DFT results

We ran r²SCAN+rVV10 with HSE06 band edges on a tin vacancy (V(Sn)) in SnIn2MgAs4 in I-42m, #121 (growth conditions giving the lowest defect formation energy) and found that its formation energy with Fermi level at valence band top (charge +2) is 1.58 eV, its formation energy with Fermi level at valence band top (charge +1) is 2.18 eV, its formation energy with Fermi level at valence band top (charge 0) is 2.36 eV, its formation energy with Fermi level at valence band top (charge -1) is 3.64 eV and its formation energy with Fermi level at valence band top (charge -2) is 5.07 eV.
We ran DD-RSH-CAM on a tellurium vacancy (V(Te)) in TeSe5 in C2, #5 (remark: From another starting structure this defect rearranged the whole cell, so a lower form exists, its energies are upper limits, and its levels may be wrong) and found that its transition level above valence band (-1/-2) is 0.74 eV and its transition level below conduction band (-1/-2) is 0.61 eV.
We ran r²SCAN with HSE06 band edges on interstitial bismuth (Bi(i)) in Bi2Se3O9 in P2_1/c, #14 (remark: further charges may be stable) and found that its unpaired electrons (charge +3) is 0.00, its unpaired electrons (charge +1) is 0.00, its unpaired electrons (charge -1) is 0.00, its unpaired electrons (charge -2) is 1 and its unpaired electrons (charge -3) is 0.00.
When a gallium dopant on a tungsten site (Ga(W)) in 2H-WS2 in P6_3/mmc, #194 is calculated with r²SCAN+rVV10 with HSE06 band edges (remark: further charges may be stable), the zero phonon line (electron capture at charge 0) is 1.08 eV, the relaxation energy (electron capture at charge 0) is 0.07 eV, the emission peak if radiative (electron capture at charge 0) is 1.01 eV and the emission width at 300 K (electron capture at charge 0) is 0.14 eV.
When a (102)-oriented surface of CuPN2 in I-42d, #122 (terminated by N over Cu2P2N2) is calculated with r²SCAN, the outer atoms move out from slab middle (N) is 0.27 Å.
When a (011)-oriented surface of C5H10N7NaO2 in P-1, #2 (terminated by 2 H over HO) is calculated with r²SCAN+rVV10, the surface energy is 0.20 J/m2.
We ran r²SCAN with HSE06 band edges on gudmundite (FeSbS) and found that its p type limit above valence band is -0.09 eV and its n type limit below conduction band is -0.27 eV.
When a (010)-oriented surface of V2Ba2O7 in C2/m, #12 (terminated by Ba over 2 O) is calculated with r²SCAN, the outer atoms move out from slab middle (Ba) is -0.34 Å.